First-principles data

Calculations on an O vacancy plus Cl close to the interface between monoclinic-phase HfO<sub>2</sub>(001) and amorphous SiO<sub>2</sub> (0.2 Å from interface 1 in m-HfO<sub>2</sub>) with HSE06 (remark: one site in one model; the defect moves or rebonds away from this site; includes a wider rearrangement of the stack; its depth differs with its charge; this method missed its lab check) yield an E(+1/-1) − E<sub>v</sub>, m-HfO<sub>2</sub> of 4.38 eV.